Simulation summary

## Ba2CaMoO6 (space group I4/m)
PW91 results
calculated widest gap near the Fermi level: 2.247 eV
calculated gap between filled and empty levels: 2.247 eV

## Hf3ZrN4 (space group I4/mmm)
WC results
density of states within about 0.4 eV of the Fermi level: 0.309 states/eV per atom

## NiSi, (001) film, about 11 Å thick, with Co for the outermost Ni
PBEsol results
mean distance to the nearest neighbour: 2.246 Å
height between the outermost atoms: 9.305 Å
distance from a replaced site to the nearest atom of the rest of the film: 2.213 Å

## MnGaGe (space group P4/nmm)
CHGNet 0.3.0 (machine-learned potential) results
remark: doubtful: it relaxed to a cell whose proportions differ from the given one's by over 8%
volume: 15.6 Å³ per atom

## MgZnO2 (space group R-3m), (11-20) slab, 4.6 Å thick
LDA results
ionization potential: 4.43 eV

## barium diiodide (BaI2) (space group P31m)
PBE results
lattice constant a: 9.255 Å
lattice constant c: 5.266 Å

## GaBSb2 (space group P3m1), (11-20) slab, 7.9 Å thick
PBE results
ionization potential: 4.56 eV

## WMoSe4 (space group Cm), nanosheet, 1 layer thick
PBE0@PBE results
electron affinity: 2.98 eV

## alpha-GeTe (space group R3m), (11-20) surface, 16.9 Å film
r2SCAN results
ionization potential: 4.89 eV

## TaNbN2 (space group P-6m2), Va_{Ta} (q = 0) center, 36 atoms per supercell
LDA results
mean outward shift of the defect site's first shell of neighbours: 0.111 Å
largest shift of a host atom: 0.153 Å

## Zn6S2Se3Te (space group P3m1)
B3LYP results
calculated widest gap near the Fermi level: 1.638 eV
calculated gap between filled and empty levels: 1.638 eV

## ScTiN2 (space group Pmmn)
AM05 results
density of states within about 0.2 eV of the Fermi level: 0.301 states/eV per atom

## SnSb2Te4, Ti substituting for Sb in a sheet, 1 in 8
WC results
remark: doubtful
work function: 4.23 eV

## Li2CdZnP2 (space group R3m)
PBE results
lattice constant a: 4.202 Å
lattice constant c: 20.65 Å
density: 4.002 g/cm³
mean distance to the nearest neighbour: 2.519 Å
shortest distance between two atoms: 2.464 Å

## Ag3Zn (space group C2/m), (010) surface, 7.1 Å film
LDA results
work function: 4.35 eV

## Na3Cl2I (space group P-3m1), (11-20) slab, 8.5 Å thick
PBE results
ionization potential: 5.65 eV